Computed values

PET-OMat-S (machine-learned potential) run on La4SnPbO10 in P2/m, +3% uniaxial strain along [010] finished: strain energy = 7.805 meV/atom, uniaxial stress σ (positive in tension) = 5.972 GPa
vdW-DF2 run on trigonal MgInFeCl6 in #149 finished: electronic DOS in a window of about ±0.2 eV centered on the Fermi energy = 0.848 states/eV per atom, spin polarization P close to the Fermi level = -57.30 %, largest local magnetic moment (spin contribution) = 3.572 μB
PBEsol run on rhombohedral Rb3SbSeTe3 in #160 finished: calculated minimum direct energy gap = 0.613 eV
PET-OMat-S (machine-learned potential) run on orthorhombic Au3Cu3Sn2 in #47 (remark: without LO-TO splitting) finished: highest-frequency Γ mode without LO–TO splitting = 151 cm^-1
HSE06+D3 run on HP1-silicon disulfide, -3.6% [001] uniaxial strain, lateral dimensions fixed finished: CBM effective mass = 0.61 m0
HSE06 run on orthorhombic Ga3As2Sb in #71 finished: formation energy per atom = 0.00 eV/atom
LDA run on hexagonal YCdAl in #194 finished: electronic DOS in a window of about ±0.2 eV centered on the Fermi energy = 0.698 states/eV per atom
r2SCAN+rVV10 run on trigonal VSn2PtS8 in #164, AFM, alternating (10-10) planes finished: theoretical density = 4.924 g cm⁻³, average nearest-neighbor distance = 2.472 Å